Q: What does MACE-MPA-0 (machine-learned potential) give for tetragonal Mn2PtIn3 intermetallic [P4/mmm]?
A: The elastic constant C44 is 40.20 GPa, the Voigt-Reuss-Hill Poisson ratio ν_VRH is 0.330, the longitudinal wave speed cL in a polycrystal is 3.374 km s⁻¹, the S-wave velocity of the polycrystalline material is 1.702 km s⁻¹ and the ΘD (elastic) is 217.1 K.